| Formula | Symmetry | Theory | Result | measured |
|---|---|---|---|---|
| LiNbO3-type MgTiO3 | - | DFT-r2SCAN | mean linear thermal expansion (100 K) 2.2 ppm/K; mean linear thermal expansion (200 K) 5.9 ppm/K; mean linear thermal expansion (300 K) 7.8 ppm/K; mean linear thermal expansion (400 K) 8.8 ppm/K; mean linear thermal expansion (500 K) 9.3 ppm/K; mean linear thermal expansion (700 K) 9.7 ppm/K | MgTiO3 (R-3): linear thermal expansion coefficient = 9.2 10⁻⁶/K (313 to 673 K, commercial dielectric ceramic grade) |
| Cr2AlC | R3m, no. 160 | DFT-r2SCAN | mean linear thermal expansion (1000 K) 11.9 ppm/K; mean linear thermal expansion (1300 K) 12.1 ppm/K | - |
| InAl3P4 | P-43m | DFT-r2SCAN | mean linear thermal expansion (1000 K) 5.2 ppm/K; mean linear thermal expansion (1300 K) 5.3 ppm/K | - |
| Ho2Cu2In | P4/mbm | DFT-r2SCAN | mean linear thermal expansion (1000 K) 14.2 ppm/K | - |
| 1T-ZrTe2 | P-3m1, no. 164 | r2SCAN+rVV10 | mean linear thermal expansion (100 K) 13.4 ppm/K; mean linear thermal expansion (200 K) 15.4 ppm/K; mean linear thermal expansion (300 K) 15.7 ppm/K; mean linear thermal expansion (400 K) 15.8 ppm/K; mean linear thermal expansion (500 K) 15.8 ppm/K; mean linear thermal expansion (700 K) 15.6 ppm/K | - |
| NbP | I4_1md, no. 109 | DFT-r2SCAN | mean linear thermal expansion (1000 K) 6.5 ppm/K; mean linear thermal expansion (1300 K) 6.6 ppm/K | - |
| 15R-ZnS | - | DFT-r2SCAN | mean linear thermal expansion (100 K) 2.3 ppm/K; mean linear thermal expansion (200 K) 5.9 ppm/K; mean linear thermal expansion (300 K) 7.2 ppm/K; mean linear thermal expansion (400 K) 7.7 ppm/K; mean linear thermal expansion (500 K) 7.9 ppm/K; mean linear thermal expansion (700 K) 8.2 ppm/K | ZnS (F-43m): linear thermal expansion coefficient = 7 10⁻⁶/K (300 K, multispectral grade) |
| Zn4SeS3 | P-43m | DFT-r2SCAN | mean linear thermal expansion (1000 K) 8.5 ppm/K; mean linear thermal expansion (1300 K) 8.6 ppm/K | - |
| Zr8C4O | P-4m2, no. 115 | DFT-r2SCAN | mean linear thermal expansion (100 K) 2.9 ppm/K; mean linear thermal expansion (200 K) 5.2 ppm/K; mean linear thermal expansion (300 K) 6.3 ppm/K; mean linear thermal expansion (400 K) 6.8 ppm/K; mean linear thermal expansion (500 K) 7.1 ppm/K; mean linear thermal expansion (700 K) 7.4 ppm/K | - |
| thortveitite (Sc2Si2O7) | C2/m, no. 12 | DFT-r2SCAN | mean linear thermal expansion (1300 K) 4.8 ppm/K | - |
| Ba3MnNb2O9 | P-3m1, no. 164 | r2SCAN+U | mean linear thermal expansion (100 K) 6.3 ppm/K; mean linear thermal expansion (200 K) 8.8 ppm/K; mean linear thermal expansion (300 K) 9.9 ppm/K; mean linear thermal expansion (400 K) 10.4 ppm/K; mean linear thermal expansion (500 K) 10.7 ppm/K; mean linear thermal expansion (700 K) 11.0 ppm/K | - |
| Ni3Pt | I4/mmm | DFT-r2SCAN | mean linear thermal expansion (100 K) 6.9 ppm/K; mean linear thermal expansion (200 K) 10.2 ppm/K; mean linear thermal expansion (300 K) 11.2 ppm/K; mean linear thermal expansion (400 K) 11.5 ppm/K; mean linear thermal expansion (500 K) 11.7 ppm/K; mean linear thermal expansion (700 K) 12.0 ppm/K | - |
| SnGe7Te8 | R3m, no. 160 | r2SCAN+rVV10 | mean linear thermal expansion (100 K) 12.5 ppm/K; mean linear thermal expansion (200 K) 13.5 ppm/K; mean linear thermal expansion (300 K) 13.7 ppm/K; mean linear thermal expansion (400 K) 13.8 ppm/K; mean linear thermal expansion (500 K) 13.8 ppm/K; mean linear thermal expansion (700 K) 13.8 ppm/K | - |
| thiospinel CuFeCr4S8 | - | DFT-r2SCAN | mean linear thermal expansion (100 K) 3.3 ppm/K; mean linear thermal expansion (200 K) 6.9 ppm/K; mean linear thermal expansion (300 K) 8.1 ppm/K; mean linear thermal expansion (400 K) 8.7 ppm/K; mean linear thermal expansion (500 K) 8.9 ppm/K; mean linear thermal expansion (700 K) 9.2 ppm/K | - |
| C40 TaSi2 | P6_222, no. 180 | DFT-r2SCAN | mean linear thermal expansion (100 K) 3.3 ppm/K; mean linear thermal expansion (200 K) 6.1 ppm/K; mean linear thermal expansion (300 K) 7.2 ppm/K; mean linear thermal expansion (400 K) 7.6 ppm/K; mean linear thermal expansion (500 K) 7.8 ppm/K; mean linear thermal expansion (700 K) 8.0 ppm/K | linear thermal expansion coefficient = 8.8 10⁻⁶/K (298 K) |
| Ti2Ge3Si | C222_1, no. 20 | DFT-r2SCAN | mean linear thermal expansion (100 K) 6.7 ppm/K; mean linear thermal expansion (200 K) 10.6 ppm/K; mean linear thermal expansion (300 K) 11.8 ppm/K; mean linear thermal expansion (400 K) 12.2 ppm/K; mean linear thermal expansion (500 K) 12.5 ppm/K; mean linear thermal expansion (700 K) 12.7 ppm/K | - |
| LaY3O6 | Ia-3 | DFT-r2SCAN | mean linear thermal expansion (100 K) 2.2 ppm/K; mean linear thermal expansion (200 K) 5.3 ppm/K; mean linear thermal expansion (300 K) 6.7 ppm/K; mean linear thermal expansion (400 K) 7.3 ppm/K; mean linear thermal expansion (500 K) 7.6 ppm/K; mean linear thermal expansion (700 K) 7.9 ppm/K | - |
| α-AlF3 | - | DFT-r2SCAN | mean linear thermal expansion (100 K) 8.6 ppm/K; mean linear thermal expansion (200 K) 15.6 ppm/K; mean linear thermal expansion (300 K) 18.8 ppm/K; mean linear thermal expansion (400 K) 20.0 ppm/K; mean linear thermal expansion (500 K) 21.0 ppm/K; mean linear thermal expansion (700 K) 22.0 ppm/K | - |
| α-quartz SiO2 | - | DFT-r2SCAN | mean linear thermal expansion (100 K) 4.0 ppm/K; mean linear thermal expansion (200 K) 6.5 ppm/K; mean linear thermal expansion (300 K) 8.1 ppm/K; mean linear thermal expansion (400 K) 9.1 ppm/K; mean linear thermal expansion (500 K) 9.7 ppm/K; mean linear thermal expansion (700 K) 10.3 ppm/K | linear thermal expansion coefficient = 14 10⁻⁶/K (quartz, quartz sand) |
| CaSc2O4 | Pnma, no. 62 | DFT-r2SCAN | mean linear thermal expansion (1000 K) 12.0 ppm/K; mean linear thermal expansion (1300 K) 12.1 ppm/K | - |
| SnNb2O6 | C2/c | DFT-r2SCAN | mean linear thermal expansion (100 K) 2.8 ppm/K; mean linear thermal expansion (200 K) 4.7 ppm/K; mean linear thermal expansion (300 K) 5.7 ppm/K; mean linear thermal expansion (400 K) 6.2 ppm/K; mean linear thermal expansion (500 K) 6.5 ppm/K; mean linear thermal expansion (700 K) 6.8 ppm/K | - |
| D022 TaAl3 | I4/mmm | DFT-r2SCAN | mean linear thermal expansion (100 K) 3.9 ppm/K; mean linear thermal expansion (200 K) 7.3 ppm/K; mean linear thermal expansion (300 K) 8.5 ppm/K; mean linear thermal expansion (400 K) 9.0 ppm/K; mean linear thermal expansion (500 K) 9.3 ppm/K; mean linear thermal expansion (700 K) 9.5 ppm/K | linear thermal expansion coefficient = 11.7 10⁻⁶/K |
| PuB6 | Pm-3m | DFT-r2SCAN | mean linear thermal expansion (100 K) 2.8 ppm/K; mean linear thermal expansion (200 K) 3.9 ppm/K; mean linear thermal expansion (300 K) 5.1 ppm/K; mean linear thermal expansion (400 K) 6.0 ppm/K; mean linear thermal expansion (500 K) 6.7 ppm/K; mean linear thermal expansion (700 K) 7.5 ppm/K | - |
| CrNb4S8 | P63/mmc | DFT-r2SCAN | mean linear thermal expansion (100 K) 4.0 ppm/K; mean linear thermal expansion (200 K) 7.6 ppm/K; mean linear thermal expansion (300 K) 8.9 ppm/K; mean linear thermal expansion (400 K) 9.5 ppm/K; mean linear thermal expansion (500 K) 9.8 ppm/K; mean linear thermal expansion (700 K) 10.1 ppm/K | - |
| Ta2GaC MAX phase | P6_3/mmc, no. 194 | DFT-r2SCAN | mean linear thermal expansion (100 K) 4.2 ppm/K; mean linear thermal expansion (200 K) 6.0 ppm/K; mean linear thermal expansion (300 K) 6.7 ppm/K; mean linear thermal expansion (400 K) 7.1 ppm/K; mean linear thermal expansion (500 K) 7.4 ppm/K; mean linear thermal expansion (700 K) 7.7 ppm/K | - |
| corundum-type Mg4Ta2O9 | - | DFT-r2SCAN | mean linear thermal expansion (100 K) 2.5 ppm/K; mean linear thermal expansion (200 K) 6.3 ppm/K; mean linear thermal expansion (300 K) 8.3 ppm/K; mean linear thermal expansion (400 K) 9.2 ppm/K; mean linear thermal expansion (500 K) 9.8 ppm/K; mean linear thermal expansion (700 K) 10.3 ppm/K | - |
| kesterite-type Cu2ZnGeS4 | - | DFT-r2SCAN | mean linear thermal expansion (1000 K) 11.3 ppm/K; mean linear thermal expansion (1300 K) 11.4 ppm/K | - |
| CrB-type NbB | - | DFT-r2SCAN | mean linear thermal expansion (100 K) 1.6 ppm/K; mean linear thermal expansion (200 K) 3.8 ppm/K; mean linear thermal expansion (300 K) 5.0 ppm/K; mean linear thermal expansion (400 K) 5.7 ppm/K; mean linear thermal expansion (500 K) 6.1 ppm/K; mean linear thermal expansion (700 K) 6.4 ppm/K | linear thermal expansion coefficient = 12.9 10⁻⁶/K (300 to 1300 K) |
| Hf5BN4 | I4/m | DFT-r2SCAN | mean linear thermal expansion (1000 K) 7.9 ppm/K; mean linear thermal expansion (1300 K) 8.0 ppm/K | - |
| CoGe2 | Cmce, no. 64 | DFT-r2SCAN | mean linear thermal expansion (100 K) 7.7 ppm/K; mean linear thermal expansion (200 K) 11.6 ppm/K; mean linear thermal expansion (300 K) 12.7 ppm/K; mean linear thermal expansion (400 K) 13.1 ppm/K; mean linear thermal expansion (500 K) 13.4 ppm/K; mean linear thermal expansion (700 K) 13.6 ppm/K | - |
| CdI2-type HfTe2 | - | r2SCAN+rVV10 | mean linear thermal expansion (1000 K) 13.8 ppm/K | - |
| distorted-rutile NbO2 | I4_1/a, no. 88 | DFT-r2SCAN | mean linear thermal expansion (200 K) 1.1 ppm/K; mean linear thermal expansion (300 K) 2.1 ppm/K; mean linear thermal expansion (400 K) 2.7 ppm/K; mean linear thermal expansion (500 K) 3.0 ppm/K; mean linear thermal expansion (700 K) 3.3 ppm/K; mean linear thermal expansion (1000 K) 3.5 ppm/K | - |